DFT results

Q: What does the static χ⁽²⁾, static, by perturbation theory give for triclinic rubidium niobate?
A: The largest static nonlinear optical coefficient d for parallel polarisations is 0.00 pm/V and the powder-averaged static SHG coefficient is 0.00 pm/V.

Task: estimate the r2SCAN, static, by perturbation theory result for NaGeIO6 (space group P312).
Answer: largest static nonlinear optical coefficient d for parallel polarisations 1.28 pm/V and powder-averaged static SHG coefficient 0.88 pm/V

Q: What does the static χ⁽²⁾, static, by perturbation theory give for NbSe2Cl2 (space group No. 2)?
A: The largest static nonlinear optical coefficient d for parallel polarisations is 0.00 pm/V and the powder-averaged static SHG coefficient is 0.00 pm/V.

Q: What does r2SCAN, static, by perturbation theory give for BaCaZr2O6 (space group Imm2)?
A: The largest static nonlinear optical coefficient d for parallel polarisations is 3.12 pm/V and the powder-averaged static SHG coefficient is 1.44 pm/V.

Q: What does r2SCAN, static, by perturbation theory give for Li2SO4·H2O (space group No. 4)?
A: The largest static nonlinear optical coefficient d for parallel polarisations is 0.26 pm/V and the powder-averaged static SHG coefficient is 0.19 pm/V.

Q: What does the static χ⁽²⁾, static, by perturbation theory give for silver zinc phosphate (space group No. 14)?
A: The largest static nonlinear optical coefficient d for parallel polarisations is 0.00 pm/V and the powder-averaged static SHG coefficient is 0.00 pm/V.